Simulation summary

1. hafnium zirconate (HfZrO4) in Pc, No. 7, interstitial H adjacent to an Y-on-Hf substitution, polar orthorhombic phase, Hf and Zr in alternate (001) planes, charge -1, spin 1/2, about C1 symmetry, nucleus: Hf with 7 O at 2.06 to 2.20 Å, 3.38 Å from the atom with the most spin: hybrid DFT (HSE06) (remark: hardly checked against measurements for such a metal; this charge is never the stable one; the isotropic part lacks core polarization) principal ¹⁷⁷Hf hyperfine value (smallest in size) -2.84 MHz, principal ¹⁷⁷Hf hyperfine value (middle in size) -6.66 MHz, principal ¹⁷⁷Hf hyperfine value (largest in size) -7.98 MHz